Computed values

amorphous InGaZnO4, Zn atom (bonded to 4 O at 1.92 to 2.10 Å), defect-free, quenched sample 8 by DFT-r2SCAN (remark: such values missed their lab check; a learned potential made the glass) → zinc-67 quadrupolar coupling C_Q 28.0 MHz, quadrupolar asymmetry parameter ηQ 0.52